DFT results

Calculations on a W atom (bonded to 5 Cl, and to 3 Ru of the surface) of intact adsorbed WCl5 on Ru(0001) (clean surface) (coverage 0.99 per nm²) with r2SCAN ΔSCF on r2SCAN+rVV10 geometries (remark: not checked against measurements; at best metastable, as a reacted form is lower; about the mean of a spin-split line; less sure for a transition metal in a compound) yield a core-level W 4f7/2 binding-energy shift (relative to W bonded to 6 F in gaseous WF6, after adding the adsorbate-free surface's work function) of -8.71 eV, an initial-state part of the W 4f7/2 shift (relative to W bonded to 6 F in gaseous WF6, after adding the adsorbate-free surface's work function) of -4.36 eV and a final-state (screening) part of the W 4f7/2 shift (relative to W bonded to 6 F in gaseous WF6, after adding the adsorbate-free surface's work function) of -4.35 eV.
Calculations on a W atom (in Cl3OW; bonded to O and 3 Cl, and to Si of the surface) of reacted WOCl4 (split into Cl3OW (on Ni and Si) and Cl (on Si)) on bare Pnma-NiSi(010) (shortest cell edge along b) (coverage 0.89 per nm²) with r2SCAN ΔSCF on r2SCAN+rVV10 geometries (remark: not checked against measurements; the thin slab distorts; the surface is metastable, as it has a lower form; other products may be lower; less sure for a transition metal in a compound) yield a core-level W 4f7/2 binding-energy shift (relative to W bonded to O and 4 Cl in gaseous WOCl4, after adding the adsorbate-free surface's work function) of -5.96 eV, an initial-state part of the W 4f7/2 shift (relative to W bonded to O and 4 Cl in gaseous WOCl4, after adding the adsorbate-free surface's work function) of -2.37 eV and a final-state (screening) part of the W 4f7/2 shift (relative to W bonded to O and 4 Cl in gaseous WOCl4, after adding the adsorbate-free surface's work function) of -3.59 eV.